{"formula": "TaN", "sg": "No. 187", "case": "WC-type, uniaxial compression along [0001], other stress components relaxed", "xc": "DFT (PBEsol)", "remark": "past the first instability in r2SCAN", "true compressive stress at 22% compression [GPa]": 305.8, "true compressive stress at 24% compression [GPa]": 337.6, "true compressive stress at 25% compression [GPa]": 340.0, "true compressive stress at 25.5% compression [GPa]": 337.0, "true compressive stress at 26% compression [GPa]": 277.5}
{"formula": "β-Ga2O3", "case": "As_Ga, 4i Wyckoff site, 6 O neighbours, mean distance 2.00 Å", "xc": "G₀W₀@r2SCAN + r2SCAN relaxation energies", "remark": "the host's gap may be too narrow; not converged with the cell's size; not checked against measurements", "charge-state transition level (+2/0) referenced to the VBM [eV]": 3.28}
{"formula": "single Ti atom adsorbed on bare Si(100) in the p(2×2) asymmetric-dimer reconstruction", "xc": "DFT (PBEsol)", "remark": "the same calculation in r2SCAN+rVV10 missed its lab check on metal adatoms", "E_ads (vs. isolated atom, negative = bound) [eV]": -5.981}
{"formula": "reaction Sc(C2H5)Cp2* → ScCp2* + C2H5* on Al/Sc-terminated Al3Sc(111)", "xc": "harmonic transition-state theory on rev-vdW-DF2", "remark": "this method missed its lab check on barriers; the saddle has no imaginary mode on a rigid slab", "log10 of the forward rate constant in s⁻¹ at 200 °C": 12.5, "log10 of the forward rate constant in s⁻¹ at 300 °C": 12.5, "log10 of the forward rate constant in s⁻¹ at 400 °C": 12.5, "lg(k_rev/s⁻¹) at 300 °C, site-normalised, unit coverages": 7.7}
{"formula": "gas-phase dissociation GaCl3(SMe2) → GaCl2(SMe2) + Cl", "xc": "B2GP-PLYP-D3(BJ)//ωB97X-D3(BJ)", "remark": "not checked against measurements", "bond dissociation energy (BDE) at 0 K [eV]": 4.41}
{"formula": "one Ta atom on free-standing monolayer h-BN with a Stone-Wales defect", "case": "at the transition state for passing through", "xc": "r2SCAN+rVV10", "remark": "the atom heals the defect; the saddle is unconfirmed", "out-of-plane position relative to the sheet center plane [Å]": 1.77, "q_Bader(Ta) [e]": 0.79, "Hirshfeld magnetic moment of Ta [Bohr magnetons]": 0.93, "total magnetic moment [Bohr magnetons]": 1, "nearest-neighbor Ta–N distance [Å]": 2.15, "nearest-neighbor Ta–B distance [Å]": 2.23}
{"formula": "the gas-phase reaction cyclo[C(CH2CH3)CH2CH2CH2CH2CH] → cyclo[C(CHCH2)CH2CH2CH2CH2CH] + H2", "xc": "r2SCAN+rVV10//PBE0-D3(BJ)", "remark": "not checked against measurements", "298 K enthalpy of reaction [kJ/mol]": 112.2}
{"formula": "clean (001) face of TiSi2 in the C54 structure", "case": "surface Ti atom (bonded to H and 7 Si, and to C and Al of the adsorbate; 0.1 Å above the adsorbate-free surface's top heavy atom) beside intact adsorbed AlMe2Cl, areal coverage of 0.64 per square nanometer", "xc": "r2SCAN ΔSCF on r2SCAN+rVV10 geometries", "remark": "its lab check passed, but had no case like this; the thin slab distorts; the surface is metastable, as it has a lower form; at best metastable, as a reacted form is lower", "Ti 2p3/2 binding energy shift relative to the substrate peak [eV]": 0.72, "Ti 2p3/2 CLS in the initial-state approximation, relative to the substrate peak [eV]": 1.10, "ΔBE_final(Ti 2p3/2) vs. substrate peak [eV]": -0.38}